Computed values

| compound | space group | method | remark | energy of formation [eV/atom] |
|---|---|---|---|---|
| ZrAu4Ag | C2/m | HSE06 hybrid DFT | doubtful: it includes the strain energy of another functional's geometry | -0.3 |
| Ga2SSe2 | Cm, monoclinic | MACE-MPA-0+D3(BJ) (machine-learned potential) | - | -0.6 |
| Hf2SSeSnTe4 | P1, triclinic | rev-vdW-DF2 | doubtful: it includes the strain energy of another functional's geometry | -0.8 |
| ordered Ge0.75Sn0.25S0.5Se0.5 | Cmmm, orthorhombic | DFT (PBEsol) | - | -0.3 |
| Ag2HgPbTe4 | I-42m, tetragonal | DFT (PBEsol) | - | 0.0 |
| TaPdAl | I4mm | WC | - | -0.5 |
| BiInO4 | Cmmm, orthorhombic | DFT (PBEsol) | - | -1.2 |
| SrLaPt2Zn2 | P-3m1 | DFT-LDA | - | -0.8 |
| AuPt6Sb | Fm-3m, cubic | SCAN+rVV10 | - | -0.1 |
| CsH2PdRb | R3m, rhombohedral | HSE06 hybrid DFT | - | -0.3 |
| Sc5RuAl4 | P4/mmm | AM05 | doubtful: it includes the strain energy of another functional's geometry | -0.5 |
| ordered Mg0.125Zn0.875S0.75Se0.25 | P3m1, trigonal | PET-OMAD-S (machine-learned potential) | - | -0.9 |
| Sr3Ga4 | Immm | r2SCAN+SOC | - | -0.5 |
| Hf3CN2 | P-3m1 | DFT (PBEsol) | doubtful: two programs disagree under PBEsol | -1.6 |
| Al6As5Bi2Ga | R3m, rhombohedral | SCAN+rVV10 | doubtful: it includes the strain energy of another functional's geometry | -0.3 |
| GaInS4Zn | I-4, tetragonal | DFT (PBEsol) | - | -0.7 |